RPBE predicts that an individual Co adatom on Ru(0001) in the presence of 0.25 ML of coadsorbed S (remark: the same calculation in r2SCAN+rVV10 missed its lab check on metal adatoms; the added element's arrangement is assumed) has a ΔE_ads from the free atom (negative = exothermic) of -3.241 eV.

transition-state theory on ωB97M-V//r2SCAN+rVV10 gives the reaction H* + H* → H2(g) (recombinative desorption) at neighbouring atoms of two dimers in one row (Si-H and Si-H) on H-terminated Si(001)-(2×1) with one C atom in the nearest equivalent surface site not bonded to the reaction site (2.36 nm² cell) (remark: r2SCAN+rVV10 missed its lab check on barriers) a log10[k(400 °C)/s⁻¹] of -7.3, a log10[k(600 °C)/s⁻¹] of -2.4, a log10[k(800 °C)/s⁻¹] of 0.6 and a log10[k(1000 °C)/s⁻¹] of 2.7.

HISS gives Ru_Ga in GaP (net spin 2 μB at charge -1 and 3 μB at charge -2) (remark: the spin is unsure) a mass-weighted displacement ΔQ between charge states -1 and -2 of 1.93 amu^½ Å and a peak atomic displacement for the -1/-2 charge-state pair of 0.13 Å.

r2SCAN with spin–orbit coupling gives ZrBi2 in Pnnm (r2SCAN structure, axes c < a < b) (remark: without dispersion, so weakly bound layers or chains may lie too far apart) a ⟨v_F⟩ of 3.01 ×10⁵ m/s.